Computed values

We ran HSE06 on Mg on Al's site next to Zn on Al's site in wurtzite AlN in P63mc (charge +1, spin 3/2, about C1 symmetry) (remark: the ground state is unsure) and found that its combined contribution of all aluminum atoms to the net spin magnetisation is 0.00 electrons, its combined contribution of all magnesium atoms to the net spin magnetisation is 0.04 electrons, its combined contribution of all nitrogen atoms to the net spin magnetisation is 2.87 electrons and its combined contribution of all zinc atoms to the net spin magnetisation is 0.10 electrons.

When Ca on Al's site next to F on O's site in alpha-Al2O3 in R-3c (charge -1, spin 1/2, about C1 symmetry) is calculated with DD-PBE0 on HSE06 geometries (remark: this charge is never the stable one), the combined contribution of all aluminum atoms to the net spin magnetisation is 0.45 electrons, the combined contribution of all calcium atoms to the net spin magnetisation is 0.12 electrons, the combined contribution of all fluorine atoms to the net spin magnetisation is 0.14 electrons and the combined contribution of all oxygen atoms to the net spin magnetisation is 0.30 electrons.